DFT results

compound & symmetry & case & method & remark & result \\
\hline
monoclinic HfO2 & P21/c & Ca on Hf's site next to a vacancy of O, charge -2, on the O site with 3 Hf at 2.04 to 2.14 Å, atom: Ca with 6 O at 2.20 to 2.46 Å, part of the defect & HSE06 ΔSCF on r²SCAN geometries & such values missed their lab check, which had only other elements & Ca 2p BE shift referenced to the calcium-on-hafnium defect with charge -2 -0.23 eV \\
clean Cu2O(111) & - & C atom (bonded to 3 H and C; one of 2 alike) of intact adsorbed Ru(EtCp)2, θ = 0.81 nm⁻² & r²SCAN ΔSCF on r²SCAN+rVV10 geometries & its lab check passed, but had no case like this; another termination may be more stable; the surface is metastable, as it has a lower form & C 1s core ionization energy (relative to the vacuum level of the surface with no adsorbate, calibrated using one experimental peak) 289.96 eV \\
amorphous La2Si2O7 & - & one H2 molecule, at one cell's lowest site, centred 2.39 Å from the nearest atom of the undisturbed glass, closest contact H to O 2.21 Å, at rest & r²SCAN+rVV10 & a learned potential made the glass & Bader charge q_mol of the molecule -0.02 e; intramolecular bond length 0.748 Å; largest atomic displacement u_max (glass atoms only) 0.26 Å; host strain energy 0.06 eV \\
gas-phase ion-pair formation e⁻ + Mo(NtBu)(NMe2)2 → Mo(NtBu)(NMe2)⁻ + NMe2⁺ (rearranged) + e⁻ & - & - & ωB97M-V//ωB97X-D3(BJ) & not checked against measurements; a ground state's spin is unsure & 0 K thermochemical threshold energy 8.00 eV \\